## CsGeBiBr6 [P312]
HSE06 hybrid DFT results
E_form: -1.06 eV atom⁻¹

## monoclinic Y2Rh2In [C2/m, monoclinic], Sc_Y defect, substitution level 1/12
r2SCAN meta-GGA results
lattice parameter a: 9.264 Å
b-axis length: 5.873 Å
cell parameter along the c axis: 4.396 Å
mean dopant–neighbour distance over the 15 closest atoms: 3.276 Å
relative change in volume per atom: -0.985 %

## monoclinic Cu2HfSe2S [P2_1/m, monoclinic]
PET-MAD-S 1.6 (machine-learned potential) results
arithmetic mean of the Voigt and Reuss shear moduli: 26.39 GPa
Hill-averaged Young's modulus: 67.18 GPa
highest zone-center phonon frequency of the computed cell: 372.0 1/cm
energy of mixing ΔE_mix (reference states: Cu2HfS3 and Cu2HfSe3, both in space group P21/m): -5.555 meV atom⁻¹
polycrystalline Poisson's ratio ν (Hill average): 0.273
longitudinal wave speed c_L in a polycrystal: 3.522 km s⁻¹

## monoclinic In8PAs3Sb4 [Pm, monoclinic], neutral V_Sb defect (site 4 of 4), 32-atom simulation cell, with respect to the elemental phases
HSE06 hybrid DFT results
remark: doubtful: it includes the strain energy of another functional's geometry
defect formation energy: 2.61 eV